Relaxed structures from a DFT study of these cases:
- an O vacancy with 2 N in place of 2 O beside it near the interface of amorphous HfO2 on amorphous In2O3
- an O vacancy near the interface of amorphous HfO2 on amorphous In2O3

They can include metastable forms and reference structures, such as a clean host or a free molecule. Learned potentials proposed many of the starting structures, and made any amorphous part.

A periodic cell (Hf40In52N2O155, charge +4), relaxed in r2SCAN:
249
Lattice="11 0 0 0 11 0 0 0 26.2338" pbc="T T T"
O 10.894 9.461 0.03
O 7.842 3.71 0.081
O 9.586 7.013 0.179
Hf 7.728 8.093 0.2
O 5.919 9.374 0.32
Hf 5.851 5.278 0.352
In 1.944 5.564 0.355
O 0.127 4.495 0.477
O 4.075 6.202 0.486
O 1.155 0.842 0.594
In 9.955 0.244 0.679
O 7.854 0.805 0.822
In 4.165 8.201 0.965
O 2.83 3.604 1.094
O 2.693 9.628 1.123
In 5.832 0.273 1.461
In 0.867 2.925 1.628
O 6.868 6.892 1.606
O 3.875 1.183 1.691
In 10.762 8.07 1.715
O 8.755 9.128 1.739
O 1.594 7.076 1.935
O 10.068 1.901 2.034
In 8.129 2.802 2.126
O 5.76 4.494 2.19
In 2.142 0.132 2.439
O 6.264 1.955 2.671
In 4.342 2.996 2.741
O 4.414 7.495 2.986
O 1.221 4.617 3.14
O 8.722 4.636 3.104
O 0.208 10.233 3.145
In 6.993 5.766 3.334
In 2.75 6.209 3.411
In 7.59 9.131 3.405
O 5.768 10.189 3.372
O 1.509 1.849 3.502
O 10.447 7.443 3.876
In 10.414 1.241 4.088
In 10.488 5.239 4.058
O 8.419 1.972 4.165
O 3.64 4.47 4.289
In 4.322 8.92 4.462
O 2.732 10.308 4.474
In 6.546 0.997 4.61
O 7.485 7.435 4.563
In 0.924 8.97 4.646
O 4.541 2.015 4.695
In 1.741 3.497 4.941
O 2.515 7.627 5.035
O 7.992 10.386 4.98
O 10.598 3.208 5.059
O 6.703 4.976 5.281
In 8.483 3.5 5.684
In 9.304 7.508 5.736
In 3.271 0.798 5.838
In 5.053 3.829 5.809
O 1.045 5.387 5.87
O 9.353 5.481 6.001
O 10.525 0.51 6.106
O 6.804 2.362 6.24
O 5.158 8.425 6.236
In 6.333 6.761 6.426
O 10.77 8.855 6.401
O 5 0.049 6.704
N 2.142 2.304 6.697
In 2.641 6.379 6.797
In 8.905 10.42 6.796
O 4.569 5.711 6.962
O 7.953 8.228 7.232
In 0.204 1.906 7.434
O 9.523 3.133 7.63
In 10.734 5.004 7.621
O 4.864 3.389 7.806
In 5.857 1.545 7.944
In 5.849 9.442 7.928
O 7.418 10.99 8.147
O 1.838 4.823 8.334
O 7.443 5.115 8.434
In 0.596 8.624 8.439
O 10.274 6.933 8.502
O 2.223 7.5 8.461
In 2.944 3.044 8.612
O 5.924 7.359 8.781
N 10.043 10.063 8.768
In 8.194 6.992 8.993
In 5.419 5.196 9.072
O 4.033 1.266 9.246
O 1.138 1.877 9.449
In 8.476 3.57 9.537
O 6.713 2.238 9.713
O 10.461 4.471 9.812
O 9.391 9.794 9.76
In 1.433 5.99 9.995
O 5.82 9.912 10.007
O 4.084 4.036 10.242
In 2.473 0.398 10.274
O 1.437 9.682 10.289
In 7.599 0.296 10.353
O 9.201 1.859 10.739
O 7.9 7.546 10.941
In 5.369 8.076 10.872
In 5.066 2.245 11.131
In 0.132 2.868 11.11
O 3.179 7.166 11.084
O 5.626 6.046 11.274
O 0.282 7.14 11.337
O 7.691 4.32 11.384
O 1.647 4.66 11.663
O 3.368 1.28 11.867
In 9.561 8.322 11.878
In 3.756 5.312 11.991
In 1.823 8.491 11.982
O 6.605 1.072 12.149
O 8.62 10.242 12.066
In 8.135 2.678 12.524
In 7.417 6.035 12.503
O 0.682 1.537 12.791
O 10.112 3.698 12.881
In 0.015 5.538 12.899
O 5.678 8.643 12.916
O 4.536 3.56 13.006
O 0.089 9.098 13.206
O 9.296 6.823 13.341
In 6.905 10.253 13.362
In 10.162 10.947 13.422
In 2.768 2.442 13.45
O 3.054 9.091 13.503
O 3.868 6.033 14.045
O 9.071 1.581 14.066
O 7.051 3.354 14.244
O 1.445 3.893 14.26
O 6.537 6.007 14.398
Hf 10.928 2.608 14.626
Hf 4.447 8.062 14.623
O 0.683 6.431 14.668
O 8.767 9.39 14.651
O 3.506 1.039 14.766
Hf 5.353 4.295 14.814
In 2.127 10.46 14.784
O 6.769 0.352 15.139
O 0.341 0.516 15.171
Hf 10.347 8.016 15.175
Hf 2.334 5.5 15.486
O 6.185 8.477 15.523
Hf 7.833 2.18 15.739
O 9.525 3.62 15.675
O 1.125 8.835 15.658
O 3.51 3.828 15.792
O 3.792 9.718 16.052
O 9.117 6.507 16.178
O 3.312 7.166 16.219
Hf 4.844 0.604 16.269
O 5.814 2.578 16.348
Hf 7.08 6.855 16.331
Hf 8.021 10.017 16.504
O 9.059 0.779 16.638
O 0.8 2.46 16.587
O 5.671 5.363 16.621
O 9.913 9.152 16.931
Hf 9.294 4.755 17.315
O 1.734 5.045 17.339
Hf 2.282 8.556 17.302
Hf 0.016 0.802 17.433
O 6.25 10.755 17.503
O 7.975 3.222 17.566
O 7.51 8.361 17.64
O 3.574 1.169 17.67
Hf 2.493 3.092 17.652
O 1.391 10.376 17.876
Hf 6.176 4.022 18.003
O 0.721 7.442 18.045
O 7.58 5.66 18.187
O 4.305 3.542 18.483
O 10.568 4.478 18.763
O 1.404 1.659 18.94
Hf 10.106 8.617 18.93
O 8.52 10.239 18.874
O 9.985 1.588 19.053
Hf 6.563 9.654 19.136
O 3.09 8.994 19.162
Hf 1.197 5.815 19.32
Hf 2.827 0.127 19.372
O 5.778 7.858 19.409
O 2.048 3.869 19.609
O 3.166 6.145 19.623
O 9.018 7.251 19.839
O 4.878 10.699 19.814
O 6.084 4.499 20.03
Hf 0.163 2.943 20.145
Hf 7.118 6.408 20.186
O 10.594 9.992 20.296
Hf 8.898 0.587 20.464
Hf 4.035 3.793 20.474
O 0.456 7.484 20.529
Hf 4.001 7.637 20.482
O 7.186 1.83 20.582
O 3.652 1.758 20.656
O 7.117 10.306 21.089
O 0.248 4.932 21.159
O 8.404 5.132 21.24
Hf 5.492 0.886 21.309
O 2.002 10.757 21.265
O 9.553 2.493 21.381
O 5.452 6.6 21.472
Hf 0.879 9.105 21.737
Hf 9.869 6.538 21.81
Hf 7.438 3.495 21.865
O 1.075 2.471 22.007
O 3.137 4.706 22.003
O 7.791 7.573 21.977
O 2.794 8.098 22.015
O 5.316 2.926 22.064
O 9.314 0.129 22.405
O 10.03 8.524 22.601
O 4.413 0.084 22.764
Hf 2.482 1.091 22.862
Hf 8.041 9.56 22.921
Hf 1.281 4.457 22.99
O 0.715 6.515 23.111
O 6.466 4.772 23.219
Hf 10.232 1.801 23.327
Hf 6.431 6.804 23.335
O 8.15 2.696 23.534
Hf 4.44 4.364 23.613
O 6.128 8.821 23.599
O 1.201 9.061 23.811
O 6.991 0.162 23.886
O 0.843 0.614 23.875
O 3.019 2.797 23.864
O 9.314 6.235 23.857
O 4.51 6.425 23.869
Hf 2.638 7.31 23.95
O 10.729 3.692 24.012
O 2.483 5.208 24.493
Hf 5.12 10.339 24.537
Hf 10.505 7.842 24.611
O 8.642 8.927 24.783
O 3.204 0.382 24.868
O 3.582 8.847 25.02
O 9.465 1.229 25.126
Hf 7.493 1.727 25.187
O 6.875 6.572 25.354
O 5.049 3.795 25.479
In 9.496 4.808 25.454
Hf 1.779 10.111 25.547
O 1.306 7.336 25.562
O 5.531 1.092 25.708
In 3.602 2.179 25.932

A periodic cell (Hf40In52N2O155, charge +4), relaxed in r2SCAN:
249
Lattice="11 0 0 0 11 0 0 0 26.2338" pbc="T T T"
O 7.747 3.704 0.062
O 9.557 7.059 0.221
Hf 7.687 8.059 0.225
Hf 5.866 5.247 0.361
In 1.891 5.499 0.362
O 4.073 6.167 0.401
O 5.818 9.304 0.4
O 10.974 4.482 0.518
In 9.779 0.154 0.615
O 1.009 0.787 0.591
O 7.681 0.858 0.754
O 2.68 3.543 1.027
In 4.04 8.095 1.062
O 2.649 9.601 1.089
In 5.71 0.229 1.427
In 0.698 2.791 1.534
O 6.893 6.757 1.543
O 3.765 1.154 1.627
O 8.729 9.324 1.598
In 10.858 8.116 1.676
O 1.721 7.05 1.912
O 9.857 1.8 2.028
In 7.935 2.743 2.082
O 5.54 4.542 2.212
In 2.108 0.06 2.452
O 6.065 1.983 2.602
In 4.144 3.023 2.657
O 1.003 4.521 3.027
O 4.444 7.347 3.12
O 0.261 10.029 3.052
O 8.215 4.495 3.302
O 1.282 1.727 3.417
In 6.444 6.027 3.435
In 7.772 9.462 3.378
O 5.824 10.241 3.467
In 10.174 5.181 3.634
In 2.49 6.135 3.574
O 10.379 7.332 3.646
In 10.186 1.016 4.033
O 8.157 1.663 4.218
O 3.378 4.375 4.253
O 7.299 7.728 4.32
O 2.79 10.247 4.491
In 6.184 1.105 4.565
O 4.266 2.041 4.598
In 4.402 8.829 4.587
In 0.886 8.96 4.715
O 10.305 3.098 4.775
In 1.41 3.33 4.84
O 9.017 10.151 4.898
O 2.476 7.622 5.085
In 8.321 3.541 5.411
O 6.264 5.324 5.412
In 9.066 7.558 5.406
O 9.232 5.51 5.64
O 1.142 5.312 5.669
In 4.768 3.896 5.791
In 3.252 0.794 5.929
O 0.406 0.481 6.086
O 6.567 2.682 6.164
O 5.224 0.034 6.299
O 10.75 8.461 6.368
N 1.353 1.573 6.459
O 4.794 8.204 6.534
In 2.527 6.522 6.903
In 8.87 10.088 7.009
In 6.034 6.577 7.106
O 7.826 8.133 7.068
In 10.627 5.149 7.153
O 3.987 2.509 7.3
N 10.797 0.035 7.37
O 4.224 5.334 7.351
O 9.475 3.345 7.465
In 5.877 1.59 7.793
In 5.563 9.597 7.941
O 1.537 4.89 8.182
O 7.31 10.988 8.158
In 10.927 1.973 8.252
In 0.383 8.996 8.427
O 10.206 6.691 8.548
O 1.882 7.603 8.538
O 7.308 5.415 8.585
In 3.083 3.695 8.697
O 4.5 0.21 9.029
In 8.281 7.397 9.046
O 6.005 7.875 9.034
O 9.402 9.356 9.19
In 8.604 3.672 9.388
O 1.621 2.217 9.55
O 6.508 2.615 9.523
In 0.872 6.03 9.811
O 10.53 4.286 9.902
In 2.619 0.429 9.983
O 9.541 1.743 9.986
In 6.029 4.748 10.117
In 8.335 10.987 10.15
O 4.092 4.243 10.339
O 1.345 9.896 10.276
In 5.524 1.142 10.879
O 6.401 10.17 10.867
O 7.999 7.555 11.114
In 5.538 8.193 11.114
In 0.434 3.002 11.243
O 3.501 7.487 11.2
O 7.827 4.441 11.292
O 0.419 7.246 11.418
O 3.627 1.236 11.591
O 1.67 4.872 11.576
O 5.744 6.122 11.666
In 9.737 8.368 11.893
In 1.969 8.662 11.911
O 9.019 10.317 12.026
O 7.166 1.266 12.096
In 3.694 5.53 12.068
In 8.277 2.91 12.61
In 7.579 6.192 12.732
O 0.967 1.679 12.807
O 10.216 3.787 12.866
In 0.198 5.62 13.007
O 4.506 3.796 13.131
O 5.901 8.662 13.17
In 7.13 10.349 13.186
In 2.993 2.426 13.254
O 0.266 9.134 13.281
O 9.478 6.891 13.429
O 3.19 9.169 13.517
In 10.27 10.931 13.611
O 9.267 1.684 14.042
O 1.584 4.002 14.224
O 3.966 6.182 14.159
O 7.138 3.467 14.253
O 6.704 6.048 14.593
O 8.852 9.456 14.612
O 3.643 1.083 14.663
Hf 0.117 2.691 14.668
O 0.776 6.489 14.789
Hf 4.547 8.19 14.756
In 2.251 10.492 14.81
Hf 5.4 4.373 14.875
O 6.873 0.401 15.063
O 0.505 0.602 15.186
Hf 10.455 8.064 15.223
Hf 2.446 5.576 15.568
Hf 7.934 2.231 15.709
O 9.643 3.688 15.657
O 1.222 8.897 15.708
O 6.278 8.511 15.78
O 3.583 3.904 15.909
O 3.889 9.799 16.065
Hf 4.912 0.68 16.245
O 5.898 2.628 16.328
O 9.206 6.578 16.267
O 3.377 7.25 16.341
Hf 7.144 6.873 16.492
Hf 8.053 10.072 16.483
O 9.134 0.828 16.583
O 0.87 2.515 16.62
O 5.695 5.394 16.742
O 10.011 9.338 16.888
Hf 9.379 4.782 17.319
O 1.747 5.101 17.378
Hf 2.261 8.564 17.408
Hf 0.087 0.82 17.451
O 8.05 3.252 17.533
O 6.284 10.778 17.463
O 3.629 1.209 17.645
Hf 2.556 3.163 17.688
O 7.812 8.399 17.763
O 1.484 10.442 17.895
Hf 6.24 4.011 18.051
O 0.65 7.509 18.084
O 7.65 5.646 18.257
O 4.384 3.485 18.562
O 10.61 4.48 18.784
Hf 9.922 8.638 18.845
O 8.492 10.392 18.819
O 1.473 1.713 18.954
O 10.051 1.592 19.06
Hf 6.57 9.71 19.134
O 3.176 9.097 19.18
O 5.834 7.875 19.345
Hf 2.912 0.186 19.397
Hf 1.202 5.853 19.366
O 3.127 6.323 19.532
O 2.118 3.921 19.648
O 9.03 7.228 19.907
O 4.965 10.763 19.895
O 6.131 4.465 20.102
Hf 0.208 2.954 20.155
Hf 7.13 6.419 20.226
O 10.497 9.932 20.26
Hf 8.93 0.603 20.457
Hf 4.091 3.675 20.546
Hf 4.02 7.707 20.479
O 7.197 1.802 20.614
O 0.474 7.441 20.594
O 3.648 1.712 20.8
O 7.182 10.241 21.069
O 0.263 4.908 21.182
O 1.91 10.764 21.207
O 8.426 5.128 21.263
O 9.562 2.491 21.384
O 5.452 6.66 21.449
Hf 5.618 0.787 21.544
Hf 0.838 9.099 21.711
Hf 9.889 6.514 21.823
Hf 7.448 3.497 21.853
O 1.067 2.462 22.001
O 3.179 4.698 21.991
O 7.781 7.57 22.011
O 2.773 8.1 22.007
O 5.363 2.844 22.164
O 9.31 0.118 22.408
O 10.008 8.509 22.616
O 4.246 10.902 22.728
Hf 2.449 1.057 22.819
Hf 8.052 9.533 22.898
Hf 1.302 4.414 22.998
O 0.706 6.467 23.14
O 6.43 4.798 23.178
Hf 10.202 1.789 23.327
Hf 6.388 6.821 23.343
O 6.768 0.341 23.546
O 8.183 2.807 23.573
Hf 4.432 4.366 23.635
O 6.141 8.852 23.626
O 2.986 2.79 23.82
O 4.47 6.434 23.834
O 1.165 9.029 23.802
O 0.792 0.593 23.854
O 9.297 6.222 23.88
Hf 2.591 7.292 23.943
O 10.767 3.648 24.049
O 2.484 5.177 24.508
Hf 5 10.282 24.509
Hf 10.469 7.832 24.634
O 3.126 0.395 24.845
O 8.581 8.947 24.79
O 3.517 8.845 24.992
O 9.308 1.139 25.063
Hf 7.368 1.752 25.105
O 6.85 6.56 25.324
In 9.428 4.753 25.388
O 5.056 3.72 25.472
Hf 1.72 10.115 25.512
O 5.46 0.999 25.637
O 1.257 7.286 25.583
In 3.553 2.171 25.878
O 10.86 9.438 26.191

A periodic cell (Hf40In52N2O155, charge +4), relaxed in r2SCAN:
249
Lattice="11 0 0 0 11 0 0 0 26.2338" pbc="T T T"
Hf 5.53 5.618 0.243
O 9.586 7.142 0.191
Hf 7.78 8.192 0.173
O 5.864 9.568 0.233
In 1.806 5.547 0.381
O 10.911 4.558 0.469
In 9.841 0.182 0.6
O 7.79 0.684 0.558
O 1.094 0.858 0.698
O 3.774 6.465 0.684
O 2.564 3.606 1.099
O 2.67 9.523 1.069
In 4.391 8.389 1.229
In 0.552 2.812 1.347
In 5.901 0.426 1.382
O 6.442 7.303 1.488
In 10.98 8.236 1.536
O 3.894 1.265 1.594
O 8.902 9.308 1.553
O 9.805 1.778 2.058
In 8.111 3.224 2.083
O 5.619 4.817 2.081
In 2.222 0.061 2.442
O 1.056 6.536 2.352
O 6.298 2.252 2.452
In 4.284 3.248 2.45
O 8.353 5.163 2.894
O 0.508 9.802 2.904
O 0.085 3.708 3.316
O 4.514 7.657 3.315
O 6.394 10.508 3.32
In 6.528 6.309 3.351
In 10.313 5.649 3.536
In 8.276 9.511 3.455
In 2.705 6.671 3.653
O 9.906 7.747 3.889
O 1.507 1.486 4.029
O 3.31 4.687 3.999
O 3.325 10.299 4.076
In 10.304 1.706 4.175
O 4.328 2.346 4.336
O 8.327 2.482 4.295
In 6.377 1.399 4.399
O 7.157 8.077 4.491
In 1.625 3.592 4.714
In 5.042 9.231 4.736
O 9.373 10.816 4.747
In 0.47 8.999 4.79
O 2.182 7.907 5.232
O 6.28 5.411 5.326
In 3.268 0.869 5.43
O 0.981 5.49 5.41
O 9.297 5.46 5.548
In 4.634 4.012 5.66
In 7.904 3.96 5.734
O 5.337 0.171 5.839
In 8.767 7.432 5.788
O 6.312 2.759 6.143
O 0.342 2.703 6.166
O 10.232 8.773 6.513
O 4.842 8.374 6.641
In 9.013 10.547 6.782
In 2.278 6.629 6.888
O 1.503 10.046 6.87
O 3.715 2.496 7.001
In 10.622 4.734 7.049
O 4.011 5.409 7.109
In 5.784 6.553 7.23
N 2.244 10.944 7.219
O 9.037 3.151 7.34
O 7.546 7.878 7.369
In 5.693 1.428 7.597
O 7.296 10.931 7.857
O 1.507 4.906 8.035
In 10.886 1.959 8.11
In 5.851 9.383 8.259
N 10.204 0.04 8.414
O 7.082 5.155 8.514
O 9.964 6.186 8.462
In 2.938 3.562 8.585
O 1.535 7.562 8.555
In 0.168 9.084 8.684
O 4.547 0.06 8.788
In 8.166 6.994 9.2
O 5.721 7.49 9.201
In 8.41 3.393 9.317
O 1.624 2.055 9.397
O 6.327 2.423 9.397
O 10.533 3.712 9.426
In 2.606 0.218 9.643
In 0.687 5.92 9.726
O 9.395 8.723 9.746
In 8.605 10.755 9.972
O 3.923 4.158 10.218
In 5.895 4.55 10.154
O 6.564 9.943 10.334
O 1.327 9.824 10.385
O 9.107 1.748 10.619
In 5.592 0.803 10.67
In 0.301 2.828 11.158
O 7.754 4.231 11.191
In 5.525 7.859 11.24
O 3.647 0.887 11.325
O 7.75 7.214 11.256
O 3.403 7.308 11.299
O 1.469 4.707 11.402
O 0.291 7.08 11.422
O 5.608 5.782 11.825
In 9.525 8.202 11.874
In 1.855 8.513 11.937
In 3.499 5.332 12.035
O 8.833 10.216 12.076
O 6.622 1.109 12.398
In 8.163 2.548 12.402
O 1.017 1.655 12.765
O 10.115 3.679 12.754
In 7.577 5.735 12.815
In 3.115 2.041 12.946
In 0.113 5.508 13.006
O 4.314 3.656 13.134
O 5.718 8.734 13.122
O 0.102 8.994 13.284
In 7.056 10.275 13.325
O 9.378 6.738 13.455
O 3.042 9.027 13.576
In 10.167 10.818 13.597
O 9.21 1.613 13.991
O 7.148 3.562 14.086
O 1.422 4.099 14.217
O 3.896 6.073 14.173
O 3.638 0.968 14.609
Hf 0.103 2.657 14.568
O 6.582 6.076 14.599
O 8.746 9.408 14.672
Hf 5.291 4.351 14.816
O 0.728 6.519 14.752
Hf 4.467 8.1 14.75
In 2.194 10.435 14.822
O 6.857 0.411 15.147
O 0.446 0.55 15.12
Hf 10.408 8.022 15.188
Hf 2.352 5.54 15.54
Hf 7.908 2.281 15.6
O 9.645 3.678 15.606
O 1.15 8.868 15.742
O 6.187 8.498 15.778
O 3.51 3.876 15.911
O 3.828 9.761 16.097
Hf 4.891 0.643 16.212
O 5.865 2.66 16.216
O 9.17 6.569 16.274
O 3.31 7.213 16.335
Hf 7.092 6.871 16.459
Hf 8.037 10.127 16.523
O 9.101 0.881 16.562
O 0.875 2.466 16.557
O 5.638 5.389 16.724
O 10.001 9.398 16.901
Hf 9.375 4.765 17.281
Hf 0.065 0.801 17.395
O 1.701 5.085 17.391
Hf 2.253 8.568 17.397
O 8.013 3.27 17.451
O 6.224 10.752 17.487
O 3.633 1.209 17.625
Hf 2.541 3.144 17.653
O 7.778 8.401 17.771
O 1.507 10.454 17.869
Hf 6.211 4.02 18.004
O 0.64 7.516 18.129
O 7.624 5.641 18.238
O 4.368 3.477 18.549
O 10.584 4.474 18.793
Hf 9.899 8.64 18.802
O 8.462 10.408 18.809
O 1.467 1.704 18.935
O 10.055 1.587 19.021
Hf 6.55 9.694 19.134
O 3.13 9.042 19.239
Hf 2.902 0.177 19.367
Hf 1.206 5.843 19.361
O 5.822 7.853 19.407
O 3.168 6.223 19.608
O 2.107 3.909 19.659
O 9.086 7.169 19.877
O 4.94 10.761 19.877
Hf 0.217 2.951 20.123
O 6.112 4.497 20.076
Hf 7.144 6.41 20.202
O 10.512 9.903 20.227
Hf 8.936 0.624 20.422
Hf 4.073 3.739 20.519
Hf 4.034 7.651 20.522
O 7.211 1.826 20.589
O 0.557 7.414 20.661
O 3.664 1.748 20.778
O 7.17 10.273 21.049
O 0.277 4.927 21.2
O 1.945 10.772 21.207
O 9.593 2.498 21.337
O 8.406 5.151 21.301
Hf 5.604 0.821 21.48
O 5.487 6.631 21.566
Hf 0.875 9.104 21.691
Hf 7.461 3.492 21.848
Hf 9.908 6.537 21.796
O 7.813 7.63 21.95
O 1.101 2.484 22.003
O 5.373 2.881 22.149
O 3.224 4.762 22.05
O 2.837 8.03 22.085
O 9.352 0.134 22.367
O 10.051 8.538 22.598
O 4.294 10.948 22.715
Hf 2.51 1.086 22.795
Hf 8.056 9.573 22.85
Hf 1.325 4.455 23.005
Hf 10.285 1.787 23.273
O 6.495 4.748 23.279
O 0.653 6.457 23.267
Hf 6.572 6.787 23.373
O 6.837 0.308 23.53
O 8.276 2.781 23.505
Hf 4.484 4.362 23.646
O 6.202 8.811 23.67
O 0.881 0.565 23.822
O 3.016 2.819 23.849
O 9.177 6.293 23.824
O 1.225 8.978 23.792
O 10.799 3.668 24.032
Hf 2.683 7.308 24.016
O 4.651 6.388 24.164
O 2.494 5.23 24.549
Hf 5.115 10.358 24.505
Hf 10.5 7.872 24.596
O 8.632 9.009 24.749
O 3.202 0.417 24.868
O 3.585 8.895 24.922
O 9.495 1.212 25.044
Hf 7.506 1.762 25.095
In 9.386 4.767 25.258
O 7.008 6.553 25.413
Hf 1.838 10.074 25.454
O 5.531 1.202 25.55
O 4.895 3.921 25.62
O 1.28 7.392 25.72
In 3.555 2.205 25.887
O 10.925 9.546 26.066
O 7.926 3.575 26.204

A periodic cell (Hf40In52N2O155, charge +4), relaxed in r2SCAN:
249
Lattice="11 0 0 0 11 0 0 0 26.2338" pbc="T T T"
O 7.727 3.765 -0.002
Hf 7.73 8.17 0.201
Hf 5.778 5.406 0.321
O 9.574 7.172 0.323
O 5.845 9.511 0.28
In 1.914 5.566 0.37
In 9.734 0.243 0.586
O 1.073 0.908 0.554
O 10.852 4.601 0.595
O 3.995 6.331 0.565
O 7.675 1.106 0.789
In 4.204 8.343 1.008
O 2.617 3.625 1.086
O 2.421 9.459 1.081
In 5.833 0.359 1.509
O 8.682 9.523 1.489
O 3.865 1.257 1.648
In 0.667 2.814 1.611
O 6.746 7.041 1.584
In 10.965 8.427 1.66
O 9.881 1.741 2.067
In 7.995 2.874 2.142
O 5.7 4.562 2.122
O 1.216 6.729 2.155
In 2.117 0.119 2.296
In 10.204 5.621 2.455
In 4.233 3.18 2.649
O 6.165 2.042 2.906
O 8.373 4.769 2.931
O 4.404 7.831 3.097
O 0.234 10.063 3.059
O 0.312 4.102 3.258
O 6.159 10.213 3.324
In 6.673 5.976 3.385
O 9.8 7.538 3.372
In 8.006 9.086 3.362
O 1.395 1.732 3.526
In 2.706 6.735 3.623
In 10.326 0.949 4.043
O 3.467 4.886 3.956
O 2.9 10.196 4.079
O 8.575 2.16 4.35
In 6.738 0.934 4.62
O 3.743 2.588 4.621
O 7.269 7.607 4.58
In 1.72 3.753 4.682
In 4.729 9.191 4.706
O 8.562 10.549 4.804
In 0.963 9.321 4.943
In 2.942 0.821 5.288
O 6.499 5.116 5.324
O 2.453 7.9 5.328
In 9.236 7.136 5.471
O 0.578 0.297 5.694
In 8.159 3.676 5.711
O 5.042 0.171 5.762
In 4.749 3.977 5.799
O 1.22 5.425 5.816
O 9.463 5.199 5.862
O 6.406 2.55 6.127
O 10.506 8.599 6.23
O 5.041 8.383 6.602
O 1.537 2.683 6.687
In 8.78 9.904 6.797
In 6.2 6.638 6.911
In 2.566 6.558 7.032
N 2.58 1.741 7.141
O 4.395 5.543 7.067
O 8.004 7.848 7.171
O 9.528 2.901 7.319
In 10.847 4.761 7.389
O 3.712 2.562 7.535
In 5.628 1.288 7.6
In 0.034 1.373 7.569
O 7.137 10.751 7.856
N 10.068 10.703 8.288
O 1.798 4.929 8.357
O 7.447 5.08 8.419
In 5.651 9.322 8.394
O 10.359 6.597 8.454
O 1.876 7.714 8.601
In 0.154 8.83 8.593
O 4.35 10.993 8.892
In 8.376 6.966 9.138
O 6.05 7.368 9.111
In 8.522 3.283 9.232
O 6.409 2.334 9.307
In 2.716 3.373 9.323
O 1.2 1.892 9.476
O 10.424 4.186 9.618
In 2.463 0.233 9.844
In 0.911 6.007 9.859
O 9.445 8.692 9.854
In 8.598 10.685 9.943
In 6.077 4.775 9.99
O 4.159 4.374 10.219
O 6.43 9.924 10.406
O 1.244 9.777 10.459
O 9.153 1.711 10.599
In 5.5 0.901 10.669
O 3.521 1.493 11.138
In 0.066 2.806 11.103
O 7.756 4.16 11.152
O 7.892 7.125 11.238
In 5.716 7.884 11.23
O 3.539 7.378 11.292
O 1.674 4.501 11.401
O 0.445 7.019 11.569
O 5.752 5.841 11.824
In 9.593 8.18 11.915
In 3.679 5.401 12.035
In 1.938 8.511 11.972
O 8.825 10.214 12.061
O 6.572 1.074 12.375
In 8.079 2.516 12.376
O 0.844 1.587 12.755
O 10.077 3.711 12.791
In 7.682 5.667 12.814
In 2.892 2.312 13.042
In 0.183 5.45 13.038
O 4.354 3.713 13.18
O 5.758 8.731 13.153
O 0.118 9.02 13.284
In 7.09 10.277 13.337
In 10.258 10.9 13.449
O 9.448 6.735 13.496
O 3.074 9.145 13.564
O 9.158 1.606 13.971
O 7.141 3.55 14.066
O 1.474 3.991 14.197
O 3.942 6.138 14.188
O 3.563 1.069 14.571
Hf 0.027 2.644 14.597
O 6.699 6.036 14.626
Hf 4.466 8.168 14.746
O 8.752 9.413 14.684
Hf 5.327 4.382 14.828
O 0.757 6.493 14.768
In 2.168 10.503 14.832
O 6.828 0.437 15.136
O 0.388 0.564 15.144
Hf 10.405 8.042 15.174
Hf 7.875 2.299 15.596
O 9.607 3.707 15.599
Hf 2.391 5.576 15.558
O 1.149 8.887 15.714
O 6.164 8.506 15.797
O 3.506 3.902 15.925
O 3.822 9.823 16.063
Hf 4.853 0.688 16.177
O 5.846 2.7 16.208
O 9.194 6.61 16.306
O 3.3 7.257 16.341
Hf 7.092 6.895 16.457
Hf 8.032 10.161 16.51
O 9.064 0.93 16.572
O 0.821 2.484 16.576
O 5.613 5.438 16.736
O 10.017 9.498 16.923
Hf 9.352 4.791 17.281
Hf 0.016 0.798 17.406
O 7.978 3.305 17.446
O 1.676 5.113 17.381
Hf 2.208 8.587 17.395
O 6.19 10.79 17.464
O 3.606 1.241 17.611
Hf 2.503 3.165 17.645
O 7.801 8.444 17.757
O 1.499 10.485 17.849
Hf 6.181 4.055 18.004
O 0.602 7.545 18.119
O 7.607 5.672 18.24
O 4.337 3.499 18.547
O 10.552 4.495 18.794
Hf 9.855 8.67 18.794
O 8.42 10.457 18.818
O 1.433 1.722 18.944
O 10.016 1.61 19.047
Hf 6.515 9.745 19.119
O 3.121 9.099 19.201
Hf 2.876 0.213 19.359
Hf 1.164 5.865 19.356
O 5.803 7.897 19.356
O 2.071 3.934 19.648
O 3.11 6.29 19.568
O 9.032 7.221 19.899
O 4.918 10.803 19.89
Hf 0.179 2.97 20.129
O 6.091 4.51 20.08
Hf 7.113 6.444 20.191
O 10.463 9.932 20.229
Hf 8.893 0.644 20.44
Hf 4.042 3.741 20.513
Hf 3.991 7.71 20.476
O 7.176 1.854 20.617
O 0.496 7.435 20.643
O 3.621 1.768 20.798
O 7.14 10.292 21.067
O 0.23 4.931 21.206
O 1.894 10.801 21.199
O 8.384 5.173 21.285
O 9.547 2.518 21.381
Hf 5.582 0.841 21.512
O 5.442 6.682 21.475
Hf 0.822 9.128 21.679
Hf 9.877 6.554 21.807
Hf 7.417 3.542 21.853
O 1.042 2.493 22.008
O 3.153 4.756 22.011
O 7.775 7.628 21.998
O 2.779 8.116 22.03
O 5.338 2.909 22.163
O 9.312 0.146 22.39
O 10.012 8.537 22.615
O 4.24 10.967 22.726
Hf 2.459 1.111 22.789
Hf 8.038 9.574 22.87
Hf 1.295 4.454 23
O 6.428 4.832 23.232
O 0.68 6.485 23.203
Hf 10.213 1.804 23.294
Hf 6.399 6.871 23.335
O 6.764 0.41 23.547
O 8.23 2.911 23.573
Hf 4.423 4.408 23.623
O 6.144 8.904 23.632
O 0.813 0.601 23.84
O 2.973 2.836 23.831
O 1.163 9.03 23.786
O 9.269 6.264 23.894
O 4.488 6.472 23.913
Hf 2.601 7.337 23.958
O 10.813 3.636 24.106
O 2.472 5.229 24.535
Hf 5.051 10.397 24.516
Hf 10.474 7.848 24.638
O 8.597 8.975 24.757
O 3.158 0.448 24.872
O 9.286 1.18 25.033
O 3.526 8.914 24.993
Hf 7.364 1.868 25.104
In 9.359 4.688 25.256
O 6.865 6.642 25.344
Hf 1.72 10.156 25.42
O 4.944 3.87 25.529
O 5.476 1.142 25.642
O 1.263 7.353 25.646
In 3.517 2.237 25.903
O 10.843 9.572 26.106
